Simulation summary

Task: estimate the r2SCAN+rVV10 result for the (11-20) surface plane of trigonal rubidium potassium sodium arsenide RbK3Na2As2 (P3m1) (t_film = 13.3 Å).
Answer: surface energy 0.42 J/m²

Task: estimate the PBE0 result for a Co(Sb) center (site 1 of 3) in trigonal SbTe (P-3m1) (sublattice concentration 1/18) (remark: doubtful).
Answer: calculated gap between filled and empty levels 0.000 eV, net spin moment of the cell 0.500 μB and largest spin moment on one atom 1.205 μB

Task: estimate the HSE06+D3(BJ) result for monoclinic La2GeBr2 (C2/m).
Answer: calculated band gap 0.70 eV

Task: estimate the SOGGA result for a P(S) center in monoclinic TaNb4Se2S2 (C2/m) (sublattice concentration 1/6).
Answer: substitution energy 0.15 eV

Task: estimate the r²SCAN result for the (110) surface plane of tetragonal intermetallic Ti4FeRh (P4/mmm) (t_film = 6.4 Å).
Answer: work function 4.14 eV

Task: estimate the GGA-PBEsol result for a F(i)^0 center in tetragonal Ba4P2S (I41/amd) (28-atom simulation cell).
Answer: calculated widest gap near the Fermi level 1.064 eV and calculated gap between filled and empty levels 0.000 eV

Task: estimate the PET-OMat-S (machine-learned potential) result for a Sc(Ti) center in trigonal zirconium titanium tin sulfide ZrTiSnS6 (P3m1) (sublattice concentration 1/4) (remark: doubtful: it includes the strain energy of another functional's geometry).
Answer: substitution energy -0.46 eV

Q: What does PET-MAD-S 1.6 (machine-learned potential) give for Y4AsP2Sb (Cmmm)?
A: The volume is 25.1 Å³ per atom.

Q: What does optB86b-vdW give for a Fe(Cu) center in trigonal intermetallic Mg6Pd2Cu (P-3m1) (sublattice concentration 1/4) (remark: doubtful: it includes the strain energy of another functional's geometry)?
A: The substitution energy is 1.37 eV.

Task: estimate the PBEsol+DMFT result for the (100) surface of ZrCoSi (P4/nmm) (5.6 Å film).
Answer: largest lasting moment of a d shell in the paramagnet 0.181 μB, largest instantaneous moment of a d shell 1.406 μB and mass enhancement of the quasiparticles 1.163

Task: estimate the HSE06 result for a Pb(Si) center (4-fold site) in tetragonal strontium magnesium palladium silicide Sr2MgPd4Si3 (P-4m2) (sublattice concentration 1/12).
Answer: substitution energy 0.01 eV

Task: estimate the HSE06 result for the (100) surface of NbW8 (I4/mmm) (9.5 Å film).
Answer: calculated band gap 0.00 eV

Q: What does GGA-PBEsol give for the (11-20) surface plane of rhombohedral intermetallic CaAu2Al (R-3m) (t_film = 6.7 Å) (remark: doubtful)?
A: The density of states within about 0.2 eV of the Fermi level is 0.427 states/eV per atom.

Task: estimate the rVV10 result for Al substituting for Ge in SnGeO3 (P21/c) (1 in 8).
Answer: lattice constant a 6.631 Å, lattice constant b 9.068 Å, lattice constant c 5.926 Å, mean distance from the doped site to its 4 nearest neighbours 1.783 Å and change in volume per atom -0.953 %

Task: estimate the LDA result for monoclinic As4Sb4TeSe5 (P2/m) (remark: doubtful: it includes the strain energy of another functional's geometry).
Answer: energy of mixing from As2Sb2Te3 and As2Sb2Se3 in the R-3m structure 14.38 meV/atom

Task: estimate the r²SCAN result for the (11-20) surface plane of trigonal intermetallic FeCo3Pd2 (P-3m1) (t_film = 7.8 Å).
Answer: density of states within about 0.2 eV of the Fermi level 0.760 states/eV per atom, spin polarisation near the Fermi level -51.59 % and largest spin moment on one atom 3.250 μB